| crystal | symmetry | case | method | remark | ionization potential (IP) [eV] |
|---|---|---|---|---|---|
| YScInN3(010) surface | Imm2, no. 44 | film thickness 9.5 Å | PBE | - | 3.9 |
| HfZrSe4 | C2/m, no. 12 | sheet, 2 layers thick | LDA | - | 5.7 |
| ilmenite-type LiNbO3(10-11) surface | - | film thickness 4.3 Å | rev-vdW-DF2 | - | 7.4 |
| tetragonal GeO2(100) surface | - | film thickness 4.5 Å | r2SCAN | - | 9.0 |
| wurtzite BeTe(11-20) surface | - | film thickness 16.0 Å | HSE06 | - | 5.7 |
| wurtzite BP(10-10) surface | - | film thickness 13.8 Å | PBEsol | - | 4.9 |
| InAlSb2(11-20) surface | P3m1, no. 156 | film thickness 6.8 Å | PBE | - | 5.0 |
| Sb2Te3 | R-3m | sheet, 3 layers | HSE06 | - | 4.7 |
| BiSbTe3 | P2/m | sheet, 1 layer | PBE+D3(BJ) | - | 5.1 |
| Sb4S3Te3 | - | sheet | RPBE | doubtful | 5.7 |
| ZnGeN2(010) surface | P21/c, no. 14 | film thickness 12.7 Å | LDA | - | 6.2 |
| M'-YTaO4(010) surface | P2/c, no. 13 | film thickness 16.3 Å | PBE0@PBE | - | 9.2 |